Computed values

Crystal; System; Method; Remark; Result
gaseous FeF2(CO)3⁻; doublet, anion of: tricarbonyldifluoroiron; ωB97X-D3(BJ); a ground state's spin is unsure; "lowest integrated Hirshfeld spin density on a single carbonyl ligand -0.03; max. Hirshfeld spin population per carbonyl ligand 0.01"
gaseous MoCl2(CO)3⁺; doublet, cation of: tricarbonyldichloromolybdenum; ωB97X-D3(BJ); -; "lowest integrated Hirshfeld spin density on a single carbonyl ligand -0.01; max. Hirshfeld spin population per carbonyl ligand 0.04"
gaseous Co(CO)2(NO)(OH2)⁺; doublet, cation of: aquadicarbonyl(nitrosyl)cobalt; ωB97X-D3(BJ); -; "lowest integrated Hirshfeld spin density on a single carbonyl ligand 0.00; max. Hirshfeld spin population per carbonyl ligand 0.01; Hirshfeld spin population on the nitrosyl ligand -0.84; Hirshfeld spin population on the aqua ligand 0.04"
gaseous CoI(CO)3⁻; doublet, anion of: tricarbonyliodocobalt; ωB97X-D3(BJ); -; "lowest integrated Hirshfeld spin density on a single carbonyl ligand -0.04; max. Hirshfeld spin population per carbonyl ligand -0.01"
gaseous RhI(CO)3⁺; doublet, cation of: tricarbonyliodorhodium; ωB97X-D3(BJ); -; "lowest integrated Hirshfeld spin density on a single carbonyl ligand 0.00; max. Hirshfeld spin population per carbonyl ligand 0.03"
gaseous PtCl(CO)2; name: dicarbonylchloroplatinum; ωB97X-D3(BJ); -; "lowest integrated Hirshfeld spin density on a single carbonyl ligand 0.10; max. Hirshfeld spin population per carbonyl ligand 0.12"
gaseous Mo(C2H4)(CO)5⁺; doublet, cation of: pentacarbonyl(ethylene)molybdenum; ωB97X-D3(BJ); -; "lowest integrated Hirshfeld spin density on a single carbonyl ligand 0.00; max. Hirshfeld spin population per carbonyl ligand 0.11"
gaseous RuF2(CO)4⁺; doublet, cation of: tetracarbonyldifluororuthenium; ωB97X-D3(BJ); -; "lowest integrated Hirshfeld spin density on a single carbonyl ligand -0.01; max. Hirshfeld spin population per carbonyl ligand 0.03"
gaseous MnCl(CO)4⁺; sextet, cation of: tetracarbonylchloromanganese; ωB97X-D3(BJ); -; "lowest integrated Hirshfeld spin density on a single carbonyl ligand 0.06; max. Hirshfeld spin population per carbonyl ligand 0.07"
gaseous RhI(CO)2⁺; doublet, cation of: dicarbonyliodorhodium; ωB97X-D3(BJ); -; "lowest integrated Hirshfeld spin density on a single carbonyl ligand -0.01; max. Hirshfeld spin population per carbonyl ligand 0.03"
gaseous Fe(C4H6)(CO)3⁺; doublet, cation of: (butadiene)tricarbonyliron; ωB97X-D3(BJ); -; "lowest integrated Hirshfeld spin density on a single carbonyl ligand 0.00; max. Hirshfeld spin population per carbonyl ligand 0.03"
gaseous MnMe(CO)4⁻; doublet, anion of: tetracarbonyl(methyl)manganese; ωB97X-D3(BJ); -; "lowest integrated Hirshfeld spin density on a single carbonyl ligand 0.00; max. Hirshfeld spin population per carbonyl ligand 0.14"
gaseous Fe(C2Me2)(CO)3⁺; quartet, cation of: (2-butyne)tricarbonyliron; ωB97X-D3(BJ); a ground state's spin is unsure; "lowest integrated Hirshfeld spin density on a single carbonyl ligand 0.03; max. Hirshfeld spin population per carbonyl ligand 0.07"
gaseous RhMe(CO)4⁺; doublet, cation of: tetracarbonyl(methyl)rhodium; ωB97X-D3(BJ); -; "lowest integrated Hirshfeld spin density on a single carbonyl ligand 0.02; max. Hirshfeld spin population per carbonyl ligand 0.09"
gaseous RhH(CO)2⁻; doublet, anion of: dicarbonylhydridorhodium; ωB97X-D3(BJ); -; "lowest integrated Hirshfeld spin density on a single carbonyl ligand 0.05; max. Hirshfeld spin population per carbonyl ligand 0.23"
gaseous PtBr(CO)2; name: bromodicarbonylplatinum; ωB97X-D3(BJ); -; "lowest integrated Hirshfeld spin density on a single carbonyl ligand 0.10; max. Hirshfeld spin population per carbonyl ligand 0.11"
gaseous Fe(C2H4)(CO)3⁻; doublet, anion of: tricarbonyl(ethylene)iron; ωB97X-D3(BJ); -; "lowest integrated Hirshfeld spin density on a single carbonyl ligand -0.01; max. Hirshfeld spin population per carbonyl ligand 0.01"
gaseous Fe(C2H4)(CO)3⁺; quartet, cation of: tricarbonyl(ethylene)iron; ωB97X-D3(BJ); a ground state's spin is unsure; "lowest integrated Hirshfeld spin density on a single carbonyl ligand 0.05; max. Hirshfeld spin population per carbonyl ligand 0.07"
gaseous MoCl(CO)5⁺; triplet, cation of: pentacarbonylchloromolybdenum; ωB97X-D3(BJ); -; "lowest integrated Hirshfeld spin density on a single carbonyl ligand 0.06; max. Hirshfeld spin population per carbonyl ligand 0.19"
gaseous Mo(C4H6)(CO)2⁻; doublet, anion of: (butadiene)dicarbonylmolybdenum; ωB97X-D3(BJ); -; "lowest integrated Hirshfeld spin density on a single carbonyl ligand 0.00; max. Hirshfeld spin population per carbonyl ligand 0.38"
gaseous IrH(CO)4⁺; doublet, cation of: tetracarbonylhydridoiridium; ωB97X-D3(BJ); -; "lowest integrated Hirshfeld spin density on a single carbonyl ligand 0.05; max. Hirshfeld spin population per carbonyl ligand 0.09"
gaseous FeF(CO)3⁺; quintet, cation of: tricarbonylfluoroiron; ωB97X-D3(BJ); -; "lowest integrated Hirshfeld spin density on a single carbonyl ligand 0.05; max. Hirshfeld spin population per carbonyl ligand 0.06"
gaseous Mo(cod)(CO)4⁻; doublet, anion of: tetracarbonyl(1,5-cyclooctadiene)molybdenum; ωB97X-D3(BJ); -; "lowest integrated Hirshfeld spin density on a single carbonyl ligand -0.02; max. Hirshfeld spin population per carbonyl ligand 0.52"
gaseous Co(SiCl3)(CO)4⁺; doublet, cation of: tetracarbonyl(trichlorosilyl)cobalt; ωB97X-D3(BJ); -; "lowest integrated Hirshfeld spin density on a single carbonyl ligand 0.01; max. Hirshfeld spin population per carbonyl ligand 0.02"